DFT results

1. nickel trialuminide (No. 62), (100)-oriented surface, non-spin-polarized: DFT-r2SCAN workfunction 4.3 eV
2. germanium ditelluride (No. 164): rev-vdW-DF2 V/N 28 Å³/atom
3. CaCu2O2 (I41/amd): r2SCAN+rVV10 bulk modulus B 96 GPa
4. SbSe (P-3m1): optB86b-vdW theoretical density 5.99 g cm⁻³, formation energy with respect to competing phases 2 meV atom⁻¹, total density of states (TDOS) at E_F 0.04 per eV per atom
5. PtCo4 (No. 87): DFT-r2SCAN rigidity modulus 85 GPa, Young modulus 223 GPa
6. InAuSe2 (No. 121): HSEsol calculated direct gap E_g^dir 2.68 eV, theoretical density 6.97 g cm⁻³, formation energy with respect to competing phases -11 meV atom⁻¹
7. SnPbTe2 (No. 166): rev-vdW-DF2 V/N 34 Å³/atom
8. BeCd3S4 (No. 121): DFT-r2SCAN V/N 22 Å³/atom
9. Al5Co4Si (No. 12): DFT-r2SCAN net magnetization 0.0 μ_B/atom
10. MgCu4Sn-type Ni4MgLa, (111)-oriented surface, non-spin-polarized: r2SCAN+rVV10 γ_surf 1.7 J m⁻²
11. AuBaO2 (No. 12): DFT-HSE06 calculated direct gap E_g^dir 2.99 eV
12. Na4Fe3AlO8 (P1): DFT-HSE06 calculated direct gap E_g^dir 4.75 eV
13. eta-Mn3N2 (I4/mmm): r2SCAN with spin-orbit coupling, self-consistent self-consistent r2SCAN magnetocrystalline anisotropy constant K -1.59 MJ/m³, self-consistent r2SCAN magnetic anisotropy energy per magnetic atom -0.175 meV
14. Ni5GeO10B2 (No. 62): r2SCAN+U theoretical density 5.46 g cm⁻³, formation energy with respect to competing phases -25 meV atom⁻¹
15. FeCo3 (Pm-3m): DFT-r2SCAN net magnetization 2.0 μ_B/atom
16. CoPrSi (No. 129): DFT-r2SCAN bulk modulus B 61 GPa